Computed values

At the TASK on r²SCAN geometries level, β-Ga$_{2}$O$_{3}$ (space group C2/m) doped with 9.5×10²⁰ cm⁻³ W substituting for 2.5% of the Ga (periodic array of neutral dopants, site beside 6 O, at the undoped r2SCAN lattice, no spin-orbit coupling) (remark: not checked against measurements) shows a calculated mean energy of the lowest majority-spin W d level in the gap (above the valence band edge) of 3.33 eV, a calculated bottom of the lowest majority-spin W d level in the gap (above the valence band edge) of 3.32 eV, a calculated top of the lowest majority-spin W d level in the gap (above the valence band edge) of 3.33 eV, a filling of the lowest majority-spin W d level in the gap of 100 % and a share on W of the lowest majority-spin W d level in the gap of 81 %.